* Fe (space group No. 229), tensile axis ∥ [110], all other σ$_{ij}$ = 0: GGA-PBEsol (remark: past the first instability in PBEsol) energy relative to the unstrained structure at 30% tensile strain 501.9 meV atom⁻¹, energy relative to the unstrained structure at 32.5% tensile strain 562.1 meV atom⁻¹, energy relative to the unstrained structure at 35% tensile strain 622.2 meV atom⁻¹, energy relative to the unstrained structure at 37.5% tensile strain 681.8 meV atom⁻¹, energy relative to the unstrained structure at 40% tensile strain 740.3 meV atom⁻¹
* the gas-phase dissociative ionization e⁻ + SbH2(OSiMe3) → SbH2⁺ + OSiMe3 + 2 e⁻: ωB97M-V//ωB97X-D3(BJ) (remark: not checked against measurements) minimum energy thermochemically required for the reaction at 0 K 12.01 eV
* OH-terminated α-cristobalite SiO$_2$(101) with 4.9 single Si-OH groups per nm², band of the symmetric O-H stretch of hydrogen-bonded OH2 bonded to La (one mode per cell) at the reacting site before the step La-O-H* + HfCl4 → La-O-HfCl3* + HCl (earlier: LaCp3 binds at O-H and loses Cp as CpH, then H2O replaces the grafted group's Cp with OH, releasing CpH (twice)), lateral cell size 1.6 nm²: r2SCAN+rVV10 (remark: other bonds also changed, which the equation doesn't show) mean internuclear distance r of the bonds taking part in the stretch 0.973 Å, Cartesian harmonic force constant k coupling the two atoms along their bond 44.5 eV/Å², H···O H-bond distance 2.02 Å
* the aqueous cleavage of the Ge-N bond of GeF3-NH2 (a cluster model of the oxidised surface of a nitride of Ge) by acid hydrolysis with H3O⁺, 3 further explicit waters, etchant at 1 mol/L, associative path: ωB97M-V/SMD//B3LYP-D4 (remark: this method missed its lab check) ΔE$_{elec}$ of the reactant complex vs. separated reactants -27.6 kJ/mol, electronic energy of transition state 1 (germanium–oxygen bond formation) referenced to the infinitely separated reactants -25.5 kJ/mol, electronic energy of intermediate 1 (adduct) referenced to the infinitely separated reactants -63.0 kJ/mol, electronic energy of the hydrogen-transfer transition state (TS2) referenced to the infinitely separated reactants -60.4 kJ/mol, electronic energy of the second intermediate (adduct) relative to the isolated reactants -91.2 kJ/mol, electronic energy at the third saddle point (forming Ge···O bond) with the separated reactants taken as zero -83.9 kJ/mol
* Zr (space group No. 194), iron hopping between interstitial positions: r²SCAN (remark: this method missed its lab check) highest saddle-point energy relative to the substitutional solute 0.84 eV
* amorphous gallium-zinc oxide (1:5 Ga:Zn), O atom (bonded to 4 Zn; 3.26 Å from the defect) at interstitial H (charge -1; as H on metal; nearest metals Zn at 1.6 Å, Zn at 1.7 Å, Zn at 2.5 Å, Zn at 3.0 Å and Ga at 3.0 Å): HSE06 on r2SCAN geometries (remark: such values missed their lab check; a learned potential made the glass; usually not the lowest form at this charge; includes a lasting rearrangement of the glass; the sign means little, as η is near 1) C_Q(¹⁷O) -2.05 MHz
* Rh adatom on single-layer 1T-HfS$_2$: r2SCAN+rVV10 shortest interatomic distance to S at the top of the lowest hopping barrier 2.26 Å, adatom z coordinate at the saddle point of the easiest hop, with the clean surface's topmost atom at z = 0 0.32 Å, Bader charge at the saddle point for the most favorable hop -0.01 e, Hirshfeld spin moment (absolute value) of the diffusing adatom at the top of the lowest hopping barrier 0.70 Bohr magnetons
* dangling-bond center on nitrogen bonded to two silicon atoms in the interfacial region of SiO$_2$ on Si$_3$N$_4$, 4.9 Å into the amorphous Si3N4 from interface 1, total charge +1, reaction: N-H → bare N + H on a nearby anion: HSE (remark: one path at one site in one model; may include a change elsewhere in the stack; the products have a lower arrangement; not checked against measurements) energy of the transition state relative to the final state 0.74 eV
* perovskite SrZrO3 with 2 La for Sr and 1 Sr vacancy in 8 formula units, lowest arrangement found, stress-free, space group Pm, pseudocubic axes a ≤ b ≤ c: r2SCAN+rVV10 (remark: not checked against measurements; the cell is polar, so this may be a frozen ferroelectric's response; includes local shifts around the defects) formal-charge ionic polarization 3.8 μC cm⁻²
* amorphous In-Ga-Zn-O (In:Ga:Zn = 1:4:1), O atom (bonded to 3 Ga; 2.79 Å from the defect) at an O vacancy (charge +2; the missing O was bonded to 2 Ga and 1 Zn; nearest metals Ga at 2.1 Å, Ga at 2.4 Å, Ga at 2.8 Å, Ga at 3.0 Å and Zn at 3.2 Å): r²SCAN (remark: not checked against measurements; a learned potential made the glass; without the cell's charged background, about 0.2 eV higher per unit of positive charge; with the core hole its sign may differ) initial-state contribution to the O 1s binding energy shift from the average over O atoms in the defect-free film 0.80 eV, change in the atom's initial-state O 1s binding energy on introducing the defect 0.50 eV
* gaseous MoClBr, name: bromochloromolybdenum: G0W0@ωB97X-D3(BJ)//ωB97X-D3(BJ) (remark: not checked against measurements) binding energy of occupied level 13 counted down from the HOMO, degenerate levels counted once 23.6 eV, binding energy of occupied level 14 counted down from the HOMO, degenerate levels counted once 24.4 eV
* clean RuAl(110) surface, ordered monolayer of the alkyne C6H10 (R-C≡CH → RCC* + ½ H2, R = butyl), molecules packed at 3.99 per nm², 1 to a cell: r2SCAN+rVV10 on rev-vdW-DF2 geometries (remark: this kind of calculation missed its lab check; r2SCAN+rVV10's magnetism here may be an artefact; such changes were mostly too negative) work function shift relative to the uncoated surface -0.79 eV
* Al(CH$_3$)ClF* → Al(CH$_3$)F* + Cl* step on Al-terminated D0₂₃-ZrAl$_3$(110): r2SCAN+rVV10//rev-vdW-DF2 (remark: the same calculation in rev-vdW-DF2 missed its lab check) reaction barrier measured from the adsorbed reactant 0.18 eV, transition-state level on the energy profile, with the gas-phase reactant as zero -2.00 eV
* non-crystalline HfF$_4$, reaction Hf(NMe2)3* + F* → Hf vacancy + HfF(NMe2)3(g) at a top Hf atom (originally bonded to 6 F), lateral cell area of 1.39 nm²: ωB97M-V//r2SCAN+rVV10 (remark: not checked against measurements; a state may be metastable; one site of one small amorphous model) E$_{des}$(etch product) 3.51 eV
* LaF$_3$(0001) facet, ligand transfer F* + SiBr(CH3)3 → Br* + SiF(CH3)3, which hands Br to a top La atom (originally bonded to 9 F), lateral cell area of 1.33 nm²: transition-state theory on r2SCAN+rVV10 (remark: this method missed its lab check on barriers) log10 r (r in s⁻¹ per free site) from the gas phase at 1 Torr, 150 °C -2.1, log10 r (r in s⁻¹ per free site) from the gas phase at 1 Torr, 250 °C -1.7, log10 r (r in s⁻¹ per free site) from the gas phase at 1 Torr, 350 °C -1.5, base-10 logarithm of the forward rate constant in s⁻¹ at 150 °C, with the adsorbed state as the initial state 3.0, base-10 logarithm of the forward rate constant in s⁻¹ at 250 °C, with the adsorbed state as the initial state 4.5, base-10 logarithm of the forward rate constant in s⁻¹ at 350 °C, with the adsorbed state as the initial state 5.6
* ZrO$_2$:(Y,Cl) in the polar Pca2₁ phase, 6.25% cation-site Y and 3.12% anion-site Cl, no applied stress, one SQS realization with cell contents Zr$_{30}$Y$_2$O$_{62}$Cl$_2$: HSE (remark: not checked against measurements) mean optical dielectric constant 4.67
* Ru substituting for Si at the Σ9 (221)[1-10] symmetric tilt grain boundary in fluorite CoSi2, substituting for Si 2.8 Å from the boundary plane, one solute atom per 1.27 nm²: r²SCAN (remark: not checked against measurements) E$_{seg}$ vs. substitutional solute in bulk CoSi$_2$ (E$_{seg}$ < 0: segregation favored) 0.15 eV
* gas-phase reaction [Sc(OMe)3]2 → 2 Sc(OMe)3: a collision-limit estimate on r2SCAN-D4//PBE0-D3(BJ) (remark: not checked against measurements) upper-bound log10 k(p→∞) at 200 °C, with k in s⁻¹ -7.7, upper-bound log10 k(p→∞) at 300 °C, with k in s⁻¹ -2.9, upper-bound log10 k(p→∞) at 400 °C, with k in s⁻¹ 0.5
* bare Cu(111), one impact of a neutral 25 eV Kr atom, incident along the normal, on a line that passes 0.71 Å from Cu at the top and 1.90 Å from Cu at the top, slab at 0 K, depths below the host's highest atom, negative above it: r2SCAN molecular dynamics (remark: one trajectory, not a mean) projectile nearest-neighbour distance after 1.3 fs 4.12 Å, projectile nearest-neighbour distance after 9.8 fs 3.48 Å, projectile nearest-neighbour distance after 18.4 fs 2.85 Å, projectile nearest-neighbour distance after 27.1 fs 2.23 Å, projectile nearest-neighbour distance after 36.3 fs 1.69 Å, projectile nearest-neighbour distance after 40.8 fs 1.61 Å
* (0001)-oriented AlN with three-quarters of a monolayer of fluorine atoms, referenced to the topmost aluminum layer, surface F atom (bonded to Al; 0.1 Å below the adsorbate-free surface's top heavy atom; F-Al 1.66 Å; one of 4 alike) beside intact adsorbed aniline, coverage = 1.00/nm2: PBEsol ΔSCF on r2SCAN+rVV10 geometries (remark: its lab check passed, but had no case like this; the slab has an unscreened polarization field; the slab's own field lowers the top's lines by roughly 0.55 eV against the substrate's; a bond of the surface opens) binding energy E$_b$ of the fluorine 1s level with respect to the vacuum level of the surface without adsorbates (calibrated to one measured line) 690.30 eV
* Si$_4$O$_5$N$_2$ on (001) silicon, Si atom (bonded to 3 Si at 2.37 to 2.45 Å; 3.2 Å from the defect's centre; 0.8 Å into the Si from the interface) at an O vacancy with added F (charge -1; 2.1 Å into the amorphous Si4O5N2 from the interface) in a stack: PBEsol ΔSCF on HSE06 geometries (remark: atoms' shifts narrowly missed their lab check; one small model of the interface; the frozen core made Si's shifts 12% too large in test molecules) defect-induced shift in the Si 2p binding energy of the same atom -2.05 eV, initial-state term of ΔE$_B$(Si 2p) relative to the same atom in the defect-free model -1.70 eV, contribution of final-state screening to the silicon 2p XPS shift compared with the same atom without the defect -0.35 eV
* the reaction RhCl3* + H* → RhCl2* + HCl* on Si-terminated MnP-type RhSi(011) (axes b < a < c) precovered with 15.2 H per nm², 1.58 nm² cell: harmonic transition-state theory on r2SCAN+rVV10//rev-vdW-DF2 (remark: the same calculation in rev-vdW-DF2 missed its lab check on clean surfaces' barriers; an adsorbed state may be short-lived; the barrier may be too low, as DFT didn't follow the whole path; a lower path may have been missed; may be too fast, as any rise to the separated fragments isn't counted) log10 of the forward rate constant in s⁻¹ at 200 °C, per site at unit coverages -0.6, log10 of the forward rate constant in s⁻¹ at 300 °C, per site at unit coverages 2.0, log10 of the forward rate constant in s⁻¹ at 400 °C, per site at unit coverages 3.8
* clean rutile GeO$_2$(110) surface, etch step *OH + *OH → *O + H2O(g) (H2O forming from OH and a neighbouring OH; once the site has reacted with 2 HF), periodic slab with a lateral area of 1.07 nm²: RPBE//r2SCAN+rVV10 (remark: not checked against measurements; a better way to the gas may need less; sensitive to the slab's thickness) desorption energy E$_{des}$ of the volatile product 1.01 eV
* amorphous In-Ga oxide (In:Ga = 1:5), Ga atom (bonded to 5 O; 3.08 Å from the defect) at interstitial H (charge -1; as H on metal; nearest metals Ga at 1.6 Å, Ga at 1.7 Å, Ga at 2.7 Å, Ga at 3.1 Å and Ga at 3.1 Å): LAK on r2SCAN geometries (remark: such values missed their lab check; a learned potential made the glass; usually not the lowest form at this charge) ⁷¹Ga quadrupole coupling C_Q (eQV_zz/h) -5.7 MHz
* MgO (space group Fm-3m), Mn on Mg's site, charge +1, spin 2, about D4h symmetry, nucleus: Mg with 6 O at 2.07 to 2.12 Å, 2.99 Å from the atom with the most spin, mean of 4 alike: PBEsol on HSE06 geometries (remark: the isotropic part lacks core polarization) isotropic part of the ²⁵Mg hyperfine tensor -0.47 MHz, anisotropic ²⁵Mg hyperfine coupling constant b (A∥ = a + 2b) -0.18 MHz
* threefold-coordinated In atom (two As neighbors, one O neighbor, one dangling bond) near the Al$_2$O$_3$/In-terminated InAs(001) interface, 0.7 Å into the InAs from interface 2, the lower cation-terminated (001) face of InAs against Al2O3, total charge 0, reaction: In• + NH3 → In-NH2 + H: HISS + transition-state theory with a kT/h prefactor (remark: one path at one site in one model; the released atom ends up bonded, not free; more than one step, with one saddle converged; a carrier stays in the bands, so the reacting atoms have another charge; not checked against measurements) log10 of the forward rate constant (s⁻¹) from the ZPE-corrected barrier at 125 °C -13.5, log10 of the forward rate constant (s⁻¹) from the ZPE-corrected barrier at 400 °C -2.5, log10 of the ZPE-corrected reverse rate constant in s⁻¹ at 125 °C 0.6, log10 of the ZPE-corrected reverse rate constant in s⁻¹ at 400 °C 5.9
* V_O defect in the vicinity of the interface between a-Al$_2$O$_3$ and the (001) surface of SnO, 2.7 Å from interface 1 on the SnO side: HSE06+D3(BJ) (remark: one site in one model; one charge is only metastable; includes a wider rearrangement of the stack; this method missed its lab check) E(+1/0) − E$_V$, with E$_V$ of SnO 0.93 eV
* baddeleyite-type HfO$_2$, complex of a substitutional lanthanum impurity at the hafnium site and a substitutional carbon impurity at the oxygen site, O site with Hf coordination number 4 and average bond distance 2.20 Å, supercell moment 1 μB for charge 0, 0 μB for charge -1: DD-r2SCAN offset ΔQ of the potential energy curve minima for charge states 0 and -1 2.83 amu^½ Å, largest atomic displacement between the 0 and -1 charge states 0.14 Å
* 3C-SiC, complex of a hydrogen interstitial defect and a substitutional boron impurity at the carbon site, 3C polytype, charge +1, spin 1/2, about C2v symmetry, nucleus: Si with 1 H at 1.72 Å, 3 C at 1.84 to 1.89 Å and 1 B at 2.03 Å, 2.03 Å from the atom with the most spin, mean of 2 alike: HSE (remark: probably depends on the cell's size; the isotropic part lacks core polarization) isotropic hyperfine constant a(²⁹Si) 13.6 MHz, anisotropic part b of the silicon-29 hyperfine interaction (where A∥ = a + 2b) -0.38 MHz
* bare Re(0001), etch step CCl4(g) → CCl3 (on 2 Re) + Cl (on 3 Re), where the CCl3 is held only through its Cl, with no bond from its C to the surface (CCl4 breaking its C-Cl bond), 1.05 nm² cell: r2SCAN+rVV10 (remark: not checked against measurements) reaction energy ΔE for the same dissociation step (most stable product found relative to the isolated reactants, possibly bonded differently than in the equation) -3.91 eV
* amorphous indium-gallium oxide (1:2 In:Ga), O atom (neighbours Ga at 1.83 Å (which has 4 O), Ga at 1.89 Å (4 O), Ga at 1.99 Å (5 O); 2.67 Å from the defect) at interstitial H (charge -1; as H on metal; nearest metals In at 1.8 Å, Ga at 1.9 Å, Ga at 2.6 Å, In at 2.7 Å and Ga at 3.2 Å): HSE06 on r2SCAN geometries (remark: such values missed their lab check; a learned potential made the glass; usually not the lowest form at this charge) C_Q(¹⁷O) 6.38 MHz, quadrupolar asymmetry parameter η$_Q$ 0.34
* near-interface V_O, SiO$_2$ on the polar faces of Al$_{0.25}$Ga$_{0.75}$N, 2.6 Å into amorphous SiO$_2$ from interface 1 (metal-polar Al$_{0.25}$Ga$_{0.75}$N(0001)/SiO$_2$), site bonded to 2 Si: HSE (remark: one site in one model) net spin magnetic moment in charge state 0 0.00 Bohr magnetons, d$_{min}$(Si–Si) across the vacancy, q = 0 2.37 Å